First-principles data

| Formula | Symmetry | Functional | Result |
|---|---|---|---|
| Cs2SnCl4Br2 | I4/mmm | LDA | G_Hill 9.81 GPa; polycrystalline Young's modulus (Hill) 25.16 GPa; elastic constant C11 32.61 GPa; elastic constant C12 9.91 GPa; elastic constant C13 15.41 GPa |
| rhombohedral Ga2O6Zn3 | R3m | PET-OMat-S (machine-learned potential) | G_Hill 49.42 GPa; polycrystalline Young's modulus (Hill) 133.6 GPa; elastic constant C11 217.4 GPa; elastic constant C12 136.2 GPa; elastic constant C13 96.23 GPa; elastic constant C33 257.4 GPa |
| CsSrP | P4/nmm | PET-OMat-S+D3(BJ) (machine-learned potential) | G_Hill 8.41 GPa; polycrystalline Young's modulus (Hill) 22.15 GPa; elastic constant C11 36.15 GPa; elastic constant C12 8.96 GPa; elastic constant C13 13.51 GPa; elastic constant C33 37.37 GPa |
| Ba4FeCoO6 | C2/m | HISS | G_Hill 43.73 GPa; polycrystalline Young's modulus (Hill) 114.0 GPa; highest Gamma-point phonon wavenumber of the calculated cell 543.2 1/cm; maximum spin magnetic moment on a single atom 3.508 μ_B; ΔH_mix relative to Ba2FeO3 (Immm) and Ba2CoO3 (Immm) -9.659 meV atom⁻¹; VRH Poisson's ratio 0.303 |
| cubic MnSTe | F-43m | PBEsol | G_Hill 38.70 GPa; polycrystalline Young's modulus (Hill) 98.49 GPa; elastic constant C11 113.2 GPa; elastic constant C12 51.64 GPa; elastic constant C44 45.10 GPa; VRH Poisson's ratio 0.273 |
| rhombohedral In2SeTe | R3m | MACE-MPA-0+D3(BJ) (machine-learned potential) | G_Hill 11.76 GPa; polycrystalline Young's modulus (Hill) 30.43 GPa; elastic constant C11 51.25 GPa; elastic constant C12 18.41 GPa; elastic constant C13 12.07 GPa; elastic constant C33 38.21 GPa |
| tetragonal Cu2PdZn4 | I4/mmm | PET-OMAD-S (machine-learned potential) | G_Hill 40.48 GPa; polycrystalline Young's modulus (Hill) 108.8 GPa; elastic constant C11 165.9 GPa; elastic constant C12 71.28 GPa; elastic constant C13 109.7 GPa; elastic constant C33 133.4 GPa |
| In4AlN2P3 | R3m | SevenNet-l3i5 (machine-learned potential) | G_Hill 29.41 GPa; polycrystalline Young's modulus (Hill) 78.39 GPa; elastic constant C11 119.4 GPa; elastic constant C12 60.07 GPa; elastic constant C13 47.84 GPa; elastic constant C33 154.5 GPa |
| trigonal Au2CaGe2Y | P-3m1 | PET-OMat-S (machine-learned potential) | G_Hill 32.73 GPa; polycrystalline Young's modulus (Hill) 84.48 GPa; elastic constant C11 155.1 GPa; elastic constant C12 68.95 GPa; elastic constant C13 45.65 GPa; elastic constant C33 60.44 GPa |
| monoclinic Al2Ni5Pt3 | Pm | EAM (force field) | G_Hill 42.92 GPa; polycrystalline Young's modulus (Hill) 118.0 GPa; highest Gamma-point phonon wavenumber of the calculated cell 310.0 1/cm; ΔH_mix relative to Ni4Al (I4/m) and Pt4Al (I4/m) -80.13 meV atom⁻¹; VRH Poisson's ratio 0.375; isotropic aggregate VP 4.206 km/s |
| orthorhombic Al3AsInSb3 | Amm2 | rev-vdW-DF2 | G_Hill 27.73 GPa; polycrystalline Young's modulus (Hill) 70.13 GPa; VRH Poisson's ratio 0.265; Vickers hardness HV from an empirical formula 4.187 GPa; isotropic aggregate VP 4.431 km/s |
| orthorhombic MgSn5 | Cmmm | PET-OMat-S (machine-learned potential) | G_Hill 7.30 GPa; polycrystalline Young's modulus (Hill) 20.71 GPa; VRH Poisson's ratio 0.419; isotropic aggregate VP 2.856 km/s; polycrystalline transverse sound velocity 1.068 km/s; Debye temperature from elastic wave velocities 120.7 K |